{"compound": "Ga5PAsSb3", "space_group": "R3m, rhombohedral", "method": "AM05", "cell volume per atom [Å³ per atom]": 25.8}
{"compound": "Pt2CuIn", "space_group": "I4/mmm, tetragonal", "method": "PET-OMAD-S (machine-learned potential)", "remark": "without LO-TO splitting", "ω_max(Γ) [cm⁻¹]": 200}